HSE06 run on orthorhombic Hg3ZnS2Se2 (Pmm2, orthorhombic), I substitutional on S (IS) (next to 4 Hg), substitution level 1/8 (remark: doubtful) finished: energy of substitution = 0.58 eV
PBEsol run on trigonal Ga2AlN3 (P31m, trigonal), Si substitutional on Ga (SiGa) (site 1 of 2), substitution level 1/12 finished: energy of substitution = 0.41 eV
r2SCAN+SOC run on monoclinic In5N2PAs2 (Cm, monoclinic), Sb substitutional on As (SbAs), substitution level 1/6 (remark: doubtful: it includes the strain energy of another functional's geometry) finished: energy of substitution = 0.85 eV
r2SCAN+SOC run on tetragonal Ca8As5S (I-4, tetragonal), Sn substitutional on As (SnAs) (site 2 of 2), substitution level 1/10 (remark: doubtful: it includes the strain energy of another functional's geometry) finished: energy of substitution = 1.72 eV
r2SCAN run on Pt5Au (P4/mmm), Ga substituting for Pt (site 3 of 3), 1 in 20 finished: energy of substitution = -1.83 eV
PBEsol run on tetragonal TaAs (tantalum arsenide) (I4_1md, tetragonal), vanadium substitutional on Ta, substitution level 1/18 finished: energy of substitution = 0.33 eV
r2SCAN run on orthorhombic Sc2InAlN4 (Cmmm, orthorhombic), Cd substitutional on Sc (CdSc), substitution level 1/8 finished: energy of substitution = 6.73 eV
r2SCAN run on monoclinic Sn2Ge3Si7 (Pm, monoclinic), P substitutional on Ge (PGe) (site 2 of 3), substitution level 1/6 (remark: doubtful) finished: energy of substitution = 0.57 eV
MACE-MPA-0+D3(BJ) (machine-learned potential) run on Sn3Ge2S5Se5 (P1), P substituting for S (site 2 of 5), 1 in 10 finished: energy of substitution = 1.64 eV
r2SCAN+D3(BJ) run on tetragonal LaSn2Sb (P4/mmm, tetragonal), Cd substitutional on Sb (CdSb), substitution level 1/8 finished: energy of substitution = 0.29 eV
r2SCAN run on tetragonal Ag4TiTe4 (I-42m, tetragonal), Bi substitutional on Ti (BiTi), substitution level 1/4 finished: energy of substitution = 3.25 eV
r2SCAN run on trigonal ScGeSb3Te7 (P3m1, trigonal), Br substitutional on Te (BrTe) (site 6 of 7), substitution level 1/28 (remark: doubtful: it includes the strain energy of another functional's geometry) finished: energy of substitution = -0.10 eV
r2SCAN+D3(BJ) run on hexagonal BaPdTe (P6_3/mmc, hexagonal), Sr substitutional on Ba (SrBa), substitution level 1/8 finished: energy of substitution = 0.24 eV
LDA run on trigonal Y9In3O2 (P-3m1, trigonal), Pb substitutional on In (PbIn) (site 1 of 2), substitution level 1/6 (remark: doubtful: it includes the strain energy of another functional's geometry) finished: energy of substitution = 0.06 eV
SCAN+rVV10 run on VIr3 (Pm-3m), Li substituting for V, 1 in 8 (remark: doubtful: it includes the strain energy of another functional's geometry) finished: energy of substitution = 1.89 eV
r2SCAN run on tetragonal ZrVCu2Ge4 (P4mm, tetragonal), Ga substitutional on Ge (Ga(Ge)) (next to 4 Cu and 4 V), substitution level 1/16 finished: energy of substitution = -0.15 eV
r2SCAN+rVV10 run on rhombohedral Sr4IrO6 (R-3c, rhombohedral), Mn substitutional on Ir (MnIr), substitution level 1/4 (remark: doubtful: it includes the strain energy of another functional's geometry) finished: energy of substitution = -3.61 eV
r2SCAN+SOC run on monoclinic Ag4HgGe2S7 (Cc, monoclinic), Ga substitutional on Ge (GaGe) (site 1 of 2), substitution level 1/4 finished: energy of substitution = -0.27 eV
r2SCAN run on tetragonal Y4Ge2N (I4/mmm, tetragonal), Sn substitutional on Ge (SnGe), substitution level 1/10 finished: energy of substitution = 0.14 eV
HSE06 run on hexagonal Co3N (tricobalt nitride) (P6_322, hexagonal), C substitutional on N (CN), substitution level 1/6 (remark: doubtful: the cell isn't fully relaxed) finished: energy of substitution = -0.15 eV
TM run on hexagonal Mg3ZnAl3 (P6_3/m, hexagonal), Hg substitutional on Al (HgAl), substitution level 1/12 (remark: doubtful: it includes the strain energy of another functional's geometry) finished: energy of substitution = -0.13 eV
r2SCAN run on Hf2IrNi3Si4 (P-4m2), Co substituting for Ni (8-fold site), 1 in 12 finished: energy of substitution = 0.03 eV
PBEsol run on Nb3Au2 (I4/mmm), Li substituting for Au, 1 in 10 finished: energy of substitution = 0.54 eV
HSE06 run on tetragonal BaPdSiGe2 (I4mm, tetragonal), In substitutional on Ge (InGe), substitution level 1/10 (remark: doubtful: it includes the strain energy of another functional's geometry) finished: energy of substitution = 0.24 eV
AM05 run on orthorhombic W2Ir5Pt (Amm2, orthorhombic), Rh substitutional on Ir (RhIr) (site 2 of 3), substitution level 1/20 (remark: doubtful: it includes the strain energy of another functional's geometry) finished: energy of substitution = -0.04 eV
PBEsol run on orthorhombic Sc4SbTe3 (Cmmm, orthorhombic), As substitutional on Sb (AsSb), substitution level 1/4 finished: energy of substitution = -1.06 eV
PET-OMat-S (machine-learned potential) run on rhombohedral MgTi2C (R-3m, rhombohedral), Si substitutional on C (SiC), substitution level 1/7 finished: energy of substitution = 2.79 eV
rev-vdW-DF2 run on tetragonal Ru2Al3 (I4/mmm, tetragonal), Na substitutional on Ru (NaRu), substitution level 1/10 (remark: doubtful: it includes the strain energy of another functional's geometry) finished: energy of substitution = 3.18 eV
r2SCAN run on monoclinic Ca4LuB3O10 (Cm, monoclinic), Si substitutional on B (SiB) (site 2 of 2), substitution level 1/6 finished: energy of substitution = 2.27 eV
HSE06 run on La3SbO3 (P-1), Si substituting for Sb, 1 in 4 (remark: doubtful: it includes the strain energy of another functional's geometry) finished: energy of substitution = 2.20 eV
r2SCAN+SOC run on trigonal Mg3Y3PtPd2 (P31m, trigonal), Zn substitutional on Mg (ZnMg), substitution level 1/9 (remark: doubtful: it includes the strain energy of another functional's geometry) finished: energy of substitution = -0.09 eV
r2SCAN+D3(BJ)-ATM run on Ga2AsSb (Pmn21), Ge substituting for Ga (site 3 of 4), 1 in 16 (remark: doubtful) finished: energy of substitution = 1.42 eV